Calculated properties

formula, symmetry, system, functional, remark, calculated band gap [eV]
intermetallic W2RuNi, I4/mmm, -, HSE06 hybrid DFT, -, 0.0
strontium palladium antimonide SrPd2Sb, Pnma, -, r2SCAN meta-GGA, -, 0.0
intermetallic Cu3Al, C2/m, -, r2SCAN meta-GGA, -, 0.0
intermetallic HfSc2Ru4In, C2/m, -, DFT (PBEsol), -, 0.0
intermetallic Mn3Rh, -, "(111)-cut slab, around 8 angstroms thick, outermost manganese swapped out for iron", optPBE-vdW, doubtful, 0.0
lithium calcium bromide Li2CaBr4, C2/m, "(110)-oriented surface, slab thickness = 8.1 Å", r2SCAN meta-GGA, -, 5.2
intermetallic Hf3In4, P4/mbm, -, HSE12, -, 0.0
CuBO2, I-42d, -, HISS, -, 4.0